Simulation summary

| Crystal | Space group | Case | Method | Longest Ba bond length in the first coordination shell [angstrom] | Relative change in the (100) interplanar spacing [%] |
|---|---|---|---|---|---|
| barium copper arsenide (BaCu₄As₂) | Cmmm | -1.2% biaxial strain in the (100) plane | DFT (r2SCAN) | 3.680 | 0.692 |